Simulation summary

DFT (PBE) run on NiCoSi2(100) surface (space group Pmn21), 6.3 Å film finished: surface energy σ = 1.99 J/m^2
PET-MAD-S 1.6 (machine-learned potential) run on AlAg(10-10) surface (space group R-3m), 5.1 Å film finished: surface energy σ = 0.92 J/m^2
PET-OMat-S+D3(BJ) (machine-learned potential) run on GaInP2(100) surface (space group Pmn21), 8.0 Å film finished: surface energy σ = 0.88 J/m^2
SevenNet-0 (machine-learned potential) run on Hf2CSi(100) surface (space group Imm2), 4.6 Å film finished: surface energy σ = 2.02 J/m^2
DFT (PBEsol) run on alpha-quartz SiO2 (space group P3221), (0001) surface, 5.5 Å film finished: surface energy σ = 2.37 J/m^2 [experimental value: SiO2 (quartz, P3121): mean surface energy 0.78 J/m² (powder)]
r2SCAN meta-GGA run on Bi2Sn6AuPd(001) surface (space group P2), 17.6 Å film (remark: doubtful: it includes the strain energy of another functional's geometry) finished: surface energy σ = 0.39 J/m^2
r²SCAN+SOC run on epsilon-tantalum(III) nitride(10-10) surface (space group P-62m), 11.9 Å film finished: surface energy σ = 2.96 J/m^2
MACE-MPA-0 (machine-learned potential) run on Ru (space group Fm-3m), (111) surface, 4.3 Å film finished: surface energy σ = 2.15 J/m^2
DFT (PBE) run on SnNiCu2(100) surface (space group Pmn21), 4.3 Å film (remark: doubtful: it includes the strain energy of another functional's geometry) finished: surface energy σ = 1.13 J/m^2
DFT (PBEsol) run on monoclinic Nb6C5(110) surface, 13.5 Å film finished: surface energy σ = 3.04 J/m^2
WC run on In2Ga3P5 (space group Imm2), (100) surface, 4.0 Å film (remark: doubtful: it includes the strain energy of another functional's geometry) finished: surface energy σ = 0.66 J/m^2
DFT (PBE) run on Na2CsBO3(100) surface (space group Pmmn), 5.9 Å film finished: surface energy σ = 0.37 J/m^2
CHGNet 0.3.0 (machine-learned potential) run on breithauptite (nickel monoantimonide) (space group P63/mmc), (11-20) surface plane, 5.9 Å film finished: surface energy σ = 0.57 J/m^2
DFT (PBE) run on TaP (space group I41md), (110) surface, 5.9 Å film (remark: doubtful: it includes the strain energy of another functional's geometry) finished: surface energy σ = 2.27 J/m^2
DFT-LDA run on Ta2AsP (space group Imm2), (010) surface, 6.8 Å film (remark: doubtful: it includes the strain energy of another functional's geometry) finished: surface energy σ = 2.94 J/m^2
DFT-LDA run on MnFeNi2 (space group Pmmm), (110) surface, 4.0 Å film (remark: not the ground state; doubtful: it includes the strain energy of another functional's geometry) finished: surface energy σ = 3.12 J/m^2
DFT (PBEsol) run on aluminium nitride(110) surface (space group Fm-3m), 10.0 Å film finished: surface energy σ = 3.41 J/m^2
DFT-LDA run on Pb3Si2C(100) surface (space group I-4m2), 4.1 Å film finished: surface energy σ = 0.66 J/m^2
rVV10 run on α-zirconium monosilicide(010) surface (space group Pnma), 5.7 Å film (remark: doubtful: it includes the strain energy of another functional's geometry) finished: surface energy σ = 1.91 J/m^2
r2SCAN meta-GGA run on AgCoO2 (space group R-3m), (11-20) surface, 5.7 Å film (remark: doubtful: it includes the strain energy of another functional's geometry) finished: surface energy σ = 1.63 J/m^2
r2SCAN meta-GGA run on Co2HfSi2 (space group I4/mmm), (100) surface, 5.5 Å film finished: surface energy σ = 2.81 J/m^2
PET-OMat-S (machine-learned potential) run on Co4Pd3 (space group C2/m), (100) surface, 15.6 Å film finished: surface energy σ = 1.91 J/m^2
PET-OMat-S (machine-learned potential) run on sphalerite zinc monoselenide(110) surface, 8.1 Å film finished: surface energy σ = 0.30 J/m^2 [experimental value: surface energy 0.6 J/m² ((110) face, fracture energy, fracture experiments)]
DFT (PBE) run on L21 SnNi2Mg(110) surface, 8.7 Å film finished: surface energy σ = 0.99 J/m^2
optB88-vdW run on ilmenite-type LiNbO3 (space group R-3), (0001) surface, 14.2 Å film finished: surface energy σ = 0.53 J/m^2
DFT (PBEsol) run on MnS2 (space group Pa-3), (001) surface, 10.9 Å film finished: surface energy σ = 1.21 J/m^2
PET-MAD-S 1.6 (machine-learned potential) run on PdIrGe(100) surface (space group P4/nmm), 9.7 Å film finished: surface energy σ = 1.58 J/m^2
PBE+D3(BJ) run on cubic BAs (space group F-43m), (110) surface, 10.2 Å film (remark: doubtful: it includes the strain energy of another functional's geometry) finished: surface energy σ = 1.92 J/m^2
SevenNet-l3i5 (machine-learned potential) run on Al3Rh(111) surface (space group Pm-3m), 6.7 Å film finished: surface energy σ = 0.72 J/m^2
SevenNet-0 (machine-learned potential) run on AlNiRuTa(110) surface (space group P4mm), 8.6 Å film finished: surface energy σ = 1.59 J/m^2
r2SCAN meta-GGA run on TiWO4(100) surface (space group I-4m2), 7.8 Å film (remark: doubtful: it includes the strain energy of another functional's geometry) finished: surface energy σ = 1.01 J/m^2
PW91 run on PtCs2H6(110) surface (space group Fm-3m), 12.5 Å film (remark: doubtful: it includes the strain energy of another functional's geometry) finished: surface energy σ = 0.15 J/m^2